Within r2SCAN, an O atom (bonded to 2 In and 1 Zn; 3.22 Å from the defect) at an O vacancy holding one H (charge +1; as H on metal; the missing O was bonded to 2 In and 1 Ga; nearest metals Ga at 1.8 Å, In at 2.2 Å, In at 3.0 Å, Ga at 3.7 Å and Ga at 3.7 Å) in amorphous-phase InGaZnO4 (remark: such values missed their lab check; a learned potential made the glass) is found to have a quadrupole coupling C_Q of ¹⁷O of 4.94 MHz and a field-gradient asymmetry η of 0.30.